ωB97X-D3(BJ) run on the gas-phase protolysis ZrCl4 + (CH3)3CNH2 → Zr((CH3)3CNH)Cl3 + HCl finished: distance between the newly bonded Zr and N atoms in the first product = 1.98 angstrom, Mayer bond order of the new Zr-N bond in the first product = 1.13, Zr Hirshfeld charge (first product) = 0.63 e, new H–Cl bond length in the second product = 1.28 angstrom, Mayer bond order of the new H-Cl bond in the second product = 0.99
ωB97X-D3(BJ) run on reactant complex of the gas-phase reaction Zr(N(CH3)2)4 + C6H5OH → Zr(OC6H5)(N(CH3)2)3 + HN(CH3)2, singlet; second reactant: a molecular model of a phenolic hydroxyl; surface modeled: an oxidised carbon mask, or a resist finished: length of the Zr–N bond that is cleaved in the reaction = 2.12 angstrom, zirconium-nitrogen bond order from Mayer analysis for the bond that the reaction breaks = 0.68, length of the H–O bond that is cleaved in the reaction = 1.00 angstrom, hydrogen-oxygen bond order from Mayer analysis for the bond that the reaction breaks = 0.87, zirconium–oxygen distance for the bond that the reaction forms = 3.48 angstrom, Mayer bond order of the new Zr–O bond made by the reaction = 0.09